Simulation summary

| Compound | Space group | Theory | Result |
|---|---|---|---|
| Ba2InGaO5 | Imma | DFT-r2SCAN | cell volume per atom 15.7 Å3/atom |
| Ra2InO3Br | P4/nmm | r2SCAN shifted to the HSE06 gap | refractive index in the long-wavelength limit 1.97; ion-clamped dielectric constant 3.89; real refractive index (589 nm) 2.03; long-wavelength birefringence 0.012; birefringence at 589 nm 0.014; Abbe coefficient 23 |
| Rb4LaCe3S8 | R-3m | r2SCAN+rVV10 shifted to the HSE06 gap | direct absorption edge (α = 1 μm⁻¹) 3.04 eV; calculated absorption onset relative to the band gap 0.04 eV; direct absorption edge (α = 10 μm⁻¹) 5.39 eV; absorption coefficient at 589 nm from direct transitions 0.00 per μm; theoretical maximum power conversion efficiency of a 0.5 μm thick solar cell from direct absorption 3.5 % |
| AgGa3As2Se2 | P-4m2 | DFT-r2SCAN | average Ag Bader charge 0.34 e; average Ga Bader charge 0.87 e; average As Bader charge -0.75 e; average Se Bader charge -0.73 e |